LDA run on tetragonal ordered Hf0.5Ti0.5N (P4/mmm, no. 123), tin-for-titanium substitution, 1 out of 8 finished: density of states within about 0.4 eV of the Fermi energy = 0.365 states/eV per atom
PBE+D3(BJ) run on trigonal Au5 Cu1 Sn6(10-10) surface (P-3m1, no. 164), 3.7 Å slab finished: vacuum work function = 4.38 eV
PBE run on tetragonal ordered K0.5Li0.5BiAlTaO6 (I4mm, no. 107) (remark: doubtful) finished: harmonic mean of the directional hole effective masses = 1.518 m_0
LDA run on orthorhombic ordered Cs0.5Rb2.5AuGe4 (Pmm2, no. 25) finished: volume per atom = 30.9 Å^3/atom